{"formula": "clean (0001) surface of ruthenium", "case": "reaction Hf(NMe2)4 → C8H23HfN4* + H* (by C-H scission; Hf(NMe2)4 = tetrakis(dimethylamido)hafnium), 1.01 nm² cell", "xc": "r2SCAN+rVV10", "remark": "crowded by its periodic images", "Bader charge of the reacting Ru atom at the transition state [e]": 0.04, "Bader charge of the reacting C atom at the transition state [e]": 0.22, "Bader charge of the reacting H atom at the transition state [e]": -0.04}
{"formula": "gaseous Fe(iPr-amd)2", "case": "iPr-amd: N,N'-diisopropylacetamidinato", "xc": "PBE0-D3(BJ)", "energy of the triplet relative to the quintet [kJ/mol]": 59.5}
{"formula": "β-Ga2O3", "sg": "C2/m, #12", "case": "N-on-O substitution adjacent to a Cl-on-O substitution, in its lowest form at each charge", "xc": "HSE06", "remark": "not checked against measurements", "relaxation volume (charge 0) [Å³]": 12.4, "slope of the formation energy with tensile biaxial strain in the (001) plane (charge 0) [meV/%]": -158, "slope of the formation energy with tensile strain under uniaxial stress along [100] (charge 0) [meV/%]": -40}
{"formula": "La-substituted wurtzite AlN (16.7% cation-site substitution)", "case": "(0001) film at +2% biaxial strain, one quasi-random Al40La8N48 cell", "xc": "LDA", "remark": "not checked against measurements", "longitudinal sound speed along c at open circuit [km/s]": 8.35}
{"formula": "cubic Y2O3", "case": "Zr-on-Y substitution, in its lowest form at each charge", "xc": "r²SCAN", "remark": "not checked against measurements", "relaxation volume (charge -1, Fermi level at the valence band top) [Å³]": -0.3, "relaxation volume (charge -1, Fermi level at the conduction band bottom) [Å³]": -4.7, "slope of the formation energy with tensile biaxial strain in the (001) plane (charge -1, Fermi level at the valence band top, minimum over orientations) [meV/%]": -2, "slope of the formation energy with tensile biaxial strain in the (001) plane (charge -1, Fermi level at the valence band top, maximum over orientations) [meV/%]": 5, "slope of the formation energy with tensile strain under uniaxial stress along [110] (charge -1, Fermi level at the valence band top, minimum over orientations) [meV/%]": -31, "slope of the formation energy with tensile strain under uniaxial stress along [110] (charge -1, Fermi level at the valence band top, maximum over orientations) [meV/%]": 35}
{"formula": "monoclinic ZrO2", "sg": "P21/c", "case": "Ni on Zr's site, in the growth that favours it most, with chemical potentials relative to the elements of -1.31 eV for Ni and -9.04 eV for Zr", "xc": "r2SCAN with HSE06 band edges", "remark": "not checked against measurements", "formation energy with Fermi level in mid gap [eV]": 1.05}
{"formula": "gaseous Mo(NMe2)4⁻", "case": "doublet, anion of: tetrakis(dimethylamido)molybdenum", "xc": "ωB97X-D3(BJ)", "remark": "the ion is at best metastable", "Mo-N distance (center to ligand) [Å]": 2.021, "smallest N-Mo-N angle [degrees]": 103, "largest N-Mo-N angle [degrees]": 123}
{"formula": "gas-phase electron-impact dissociative ionization e + SiH3(SH) → SiH3⁺ + SH + 2e", "xc": "B2GP-PLYP-D3(BJ)//ωB97X-D3(BJ)", "remark": "not checked against measurements", "thermochemical threshold energy at 0 K [eV]": 11.67}
{"formula": "Si3N4(0001) (β phase, NH2: 6.0 nm⁻², NH: 6.0 nm⁻²)", "case": "surface N atom (bonded to H and Si, and to Si of the adsorbate; level with the adsorbate-free surface's top heavy atom) beside the adsorbed product of the step N-H* + N-SiCl3* → (N)2SiCl2* + HCl (earlier: SiCl4 binds at N-H and loses Cl as HCl), coverage 0.67 per nm²", "xc": "r2SCAN ΔSCF on r2SCAN+rVV10 geometries", "remark": "its lab check passed, but had no case like this; the product may have lower forms", "core-level N 1s binding energy (from the vacuum level of the adsorbate-free surface, calibrated to one measured line) [eV]": 401.91, "core-level N 1s binding-energy shift (relative to the substrate's own line) [eV]": 1.49, "initial-state part of the N 1s shift (relative to the substrate's own line) [eV]": 0.88, "final-state (screening) part of the N 1s shift (relative to the substrate's own line) [eV]": 0.61}
{"formula": "a stack of MoSe2, WSe2 and WSe2 (bottom to top) in AbA BaB AcA stacking", "case": "sites lettered from the bottom, anions in capitals, strained to a common lattice", "xc": "r2SCAN+rVV10", "remark": "not checked against measurements", "electron transfer upward from layer 1 to layer 2 [×10¹² cm⁻²]": -1.15, "electron transfer upward from layer 2 to layer 3 [×10¹² cm⁻²]": 1.48}
{"formula": "quartz (SiO2)", "sg": "P3221, #154", "case": "N-on-O substitution, net spin 1 μB at charge 0 and 0 μB at charge -1", "xc": "DD-r2SCAN", "mass-weighted displacement ΔQ between the charge states (0/-1) [amu^½ Å]": 1.69, "largest displacement of an atom between the charge states (0/-1) [Å]": 0.14}
{"formula": "amorphous InGaZnO_x (In/Ga/Zn molar ratio 2/1/1)", "case": "Ga atom (bonded to 4 O; 3.83 Å from the defect) at interstitial H (charge +1; as a hydroxyl; nearest metals In at 2.4 Å, In at 2.5 Å, Ga at 2.6 Å, In at 2.8 Å and In at 3.0 Å)", "xc": "LAK on r2SCAN geometries", "remark": "such values missed their lab check; a learned potential made the glass", "quadrupole coupling C_Q of ⁷¹Ga [MHz]": 18.0}
{"formula": "H-passivated Si(100)-2×1 with each dimer atom bonded to one H", "case": "reaction Si-H* + Si2Cl6 → Si-Si(SiCl3)Cl2* + HCl, 1.18 nm² cell", "xc": "r2SCAN+rVV10", "remark": "not checked against measurements", "reaction energy (from the separated reactants to the adsorbed products) [eV]": 0.39, "reaction energy (from the separated reactants to the separated products) [eV]": 0.39, "desorption energy of the gaseous product [eV]": 0.00}
{"formula": "m-HfO2", "case": "H interstitial adjacent to a C-on-O substitution, charge 0, spin 1/2, on the O site with 3 Hf at a mean 2.08 Å, about C1 symmetry, nucleus: Hf with 6 O at 2.03 to 2.27 Å and 1 C at 2.30 Å, 2.3 Å from the atom with the most spin", "xc": "HSE06", "remark": "this charge is never the stable one; the isotropic part lacks core polarization", "principal ¹⁷⁷Hf hyperfine value (smallest in size) [MHz]": 52.4, "principal ¹⁷⁷Hf hyperfine value (middle in size) [MHz]": 52.6, "principal ¹⁷⁷Hf hyperfine value (largest in size) [MHz]": 70.0}
{"formula": "gas-phase DEA pathway of Ni(C2H4)(CO)3 with Ni(C2H4)(CO)2⁻ as the ionic fragment and CO as the neutral fragment", "xc": "ωB97M-V//ωB97X-D3(BJ)", "remark": "not checked against measurements; the double hybrid and the other functionals disagree", "thermochemical threshold energy at 0 K [eV]": 0.38}
{"formula": "reaction MoI4* + SiH3* → MoI3* + SiH3I* on Si-terminated hexagonal MoSi2(10-11)", "xc": "RPBE//rev-vdW-DF2", "remark": "this method puts whole depositions too far uphill; the surface itself rearranges", "reaction energy (each species adsorbed separately) [eV]": 0.23}
{"formula": "extra molybdenum atom in amorphous hydrogenated silicon carbide (a-SiC:H) with H content of 42%", "case": "charge +1, mean over cells' lowest sites", "xc": "r²SCAN", "remark": "this method missed its lab check; the glass is a bond-switching model", "distance from Mo to its nearest atom [Å]": 1.74}
{"formula": "cubic Ge", "sg": "Fd-3m, #227", "case": "H interstitial at the perfect screw (0°) dislocation, Burgers vector 1/2⟨110⟩, line along ⟨110⟩, core structure: glide set, reconstructed with a double period, one defect per 16.1 Å of line", "xc": "r²SCAN", "remark": "this method missed its lab check in Si", "binding energy to the dislocation (positive if they attract, charge +1) [eV]": 0.78, "binding energy to the dislocation (positive if they attract, charge -1) [eV]": 1.03}
{"formula": "amorphous In-Ga-Zn oxide (In:Ga:Zn = 1:2:1)", "case": "Ga atom (bonded to 4 O; 3.72 Å from the defect) (the higher in coupling of 2 such) at an O vacancy (charge 0; the missing O was bonded to 3 In and 1 Ga; nearest metals In at 1.3 Å, Ga at 2.0 Å, In at 2.4 Å, In at 2.5 Å and Zn at 3.1 Å)", "xc": "LAK on r2SCAN geometries", "remark": "such values missed their lab check; a learned potential made the glass", "quadrupole coupling C_Q of ⁷¹Ga [MHz]": 19.8}
{"formula": "pristine aluminum (111) substrate", "case": "Cl atom (bonded to Hf; one of 2 alike) of intact adsorbed HfCl4, coverage 0.91 per nm²", "xc": "r2SCAN on r2SCAN+rVV10 geometries", "Bader charge of Cl (ground state) [e]": -0.62, "Bader charge of Cl (with the core hole, counting its charge) [e]": 0.02, "adsorbate's gain of Bader electrons with the core hole (which overstates the charge transfer)": 0.71}
{"formula": "reaction CH3* + O* → CH2* + OH* on the Ir(111) surface", "xc": "r2SCAN+rVV10//rev-vdW-DF2", "remark": "the same calculation in rev-vdW-DF2 missed its lab check", "activation barrier from the separately adsorbed reactants [eV]": 1.47}
{"formula": "one Ru adatom on O/W(110) (θ_O = 0.5 ML, 2×1 order, O in threefold hollows)", "xc": "r2SCAN+rVV10", "remark": "this method missed its lab check on barriers; the adatom is metastable, as it's lower once it enters or rearranges the surface; a lower route may have been missed", "hopping diffusion barrier in the second easiest direction [eV]": 1.397}
{"formula": "hexagonal Ti3SiC2", "sg": "P63/mmc, #194", "case": "Cu-on-Si substitution", "xc": "r²SCAN", "remark": "not checked against measurements", "solution energy (against bulk Cu and bulk Si) [eV]": 1.13}
{"formula": "single gas-phase pair of neutral Ga and As atoms", "case": "lowest electronic state found, relative to the separate atoms", "xc": "scalar-relativistic PBE0", "remark": "not checked against measurements", "interaction energy (1.2 Å apart) [eV]": 40.18, "interaction energy (1.3 Å apart) [eV]": 25.29, "interaction energy (1.4 Å apart) [eV]": 15.66, "interaction energy (1.5 Å apart) [eV]": 9.349, "interaction energy (1.6 Å apart) [eV]": 5.216, "interaction energy (1.8 Å apart) [eV]": 0.879}